Simulation summary

HSE06 hybrid DFT predicts that NaSrHfNbO6 [P42/mmc, no. 131] has a theoretical E_g of 3.92 eV. WC gives Mg2Si2SbPAs2 [C2] (on the lattice of Cd2Si2SbPAs2) a theoretical direct gap E_g,dir of 0.985 eV. HSE06 hybrid DFT predicts that Sn4CGe3 [P3m1, no. 156] has a theoretical E_g of 0.00 eV. SevenNet-l3i5 (machine-learned potential) predicts that Sr2Pt3AuSn4 [P-4m2, no. 115] has an atomic volume of 24.4 Å^3/atom. DFT (PBEsol) predicts that In4NP2Sb [P3m1, no. 156] has a density of states within about 0.2 eV of the Fermi energy of 0.139 states/eV per atom. r2SCAN+rVV10 gives YGaI2Cl2 [P-1, no. 2] (ε_biax = +2% in the (001) plane) an E(ε) − E(0) of 1.721 meV per atom and an average in-plane normal stress (+ tensile, − compressive) of 0.412 GPa. rev-vdW-DF2 gives InGa2Te4 [Pm, no. 6] an atomic volume of 30.2 Å^3/atom. PET-OMAD-S (machine-learned potential) predicts that ordered Sn0.8Ge0.2Te [I4/mmm, no. 139] (uniaxial strain ∥ [001]: -1.5%) has an E(ε) − E(0) of 2.699 meV per atom and a uniaxial stress (+ tensile, − compressive) of -2.018 GPa. HSE06 hybrid DFT predicts that Pd2In [C2/m, no. 12] has an atomic volume of 16.5 Å^3/atom. DFT (PBEsol) gives TiNbMo6 [P4/mmm, no. 123] an atomic volume of 15.5 Å^3/atom. PBEsol0 predicts that AgIn4I5 [R-3m, no. 166] has a lowest optical phonon frequency at Γ (imaginary shown as negative) of 24.22 cm-1. HSE06 hybrid DFT predicts that MoRuAl [P-6m2, no. 187] has a formation enthalpy of -0.18 eV/atom.